Calculated properties

crystal & space group & system & method & remark & result \\
\hline
Cl-for-Si substitution at the Σ5 (310)[001] STGB of fluorite CoSi2 & - & solute at its minimum-energy site, area per solute 0.89 nm² & r²SCAN & - & closest Cl-Co separation at the solute atom 2.17 angstrom; closest Cl-Si separation at the solute atom 2.37 angstrom; Bader charge of the Cl solute -0.78 e; Voronoi volume of the Cl solute 17.1 Å³ \\
Si–Si bond cleavage by HF in water at the (100)-like SiH2-Si edge site of the H-terminated Si10 cage cluster & - & explicit solvation by 3 extra waters, 1 molar etchant, direct channel, not via an adduct & ωB97M-V/C-PCM//B3LYP-D4 & this method missed its lab check & activation free energy at 25 °C (largest rise from the reactants or any earlier minimum) 119.1 kJ/mol; log10 k (Eyring, per bond, k in s⁻¹, 25 °C, 1 M etchant) -8.1 \\
Al(CH3CH(CH2)CH3)2Cl(ad) → Al(CH3CH(CH2)CH3)2(ad) + Cl(ad) on RuAl(100) (Al-terminated) & - & - & optB88-vdW//rev-vdW-DF2 & the same calculation in rev-vdW-DF2 missed its lab check & activation barrier relative to the adsorbed reactant 0.46 eV; transition-state energy relative to the gas-phase reactant -1.67 eV \\
InAs & F-43m & 1/6[11-2](111) slip, glide set, p = 2×10²⁰ cm⁻³ & HSE06 on r²SCAN geometries & not checked against measurements; the cell has little or no gap & unstable stacking fault energy γ_usf with relaxation only normal to the slip plane 990 mJ/m²; GSFE at full slip (normal relaxation only) 25.8 mJ/m² \\
face-centered cubic Au & - & W-vacancy complex, in the lowest-energy configuration along its migration path & RPBE & the same calculation in PBEsol missed its lab check & lowest principal elastic dipole moment (positive sign: defect expands the lattice) -7.5 eV; intermediate eigenvalue of the elastic dipole tensor (positive for lattice expansion) -6.9 eV; highest principal component of the elastic dipole tensor, P_max (positive for expansion of the host) -6.9 eV \\
a-SiO2 (4.1 OH/nm²) & - & tetrakis(dimethylamido)molybdenum adsorbed on a full inhibitor layer of acetic acid (bound by AcOH + OH* → C2H3O2* + H2O; 3.4 per nm²), less one molecule per cell,, lateral cell area: 1.45 nm² & rev-vdW-DF2//r²SCAN+rVV10 & not checked against measurements; one patch of a glass that a learned potential made; the slab has a lower form & non-dissociative adsorption energy (negative if bound) -0.61 eV \\
rock salt AlN with In on 25% of the cation sites & - & stress-free, one quasi-random Al36In12N48 cell & r²SCAN+rVV10 & this method missed its lab check & ΔE vs. wurtzite (B4) 417.4 meV per formula unit \\
conversion of SiH4* + Cl* to SiH3* + HCl* on the Si termination of C49-TiSi2(021) (cell axes a < c < b) & - & - & optB88-vdW//rev-vdW-DF2 & the same calculation in rev-vdW-DF2 missed its lab check; DFT didn't follow the whole path & ETS − EIS, with the reactants adsorbed separately as the initial state 1.08 eV \\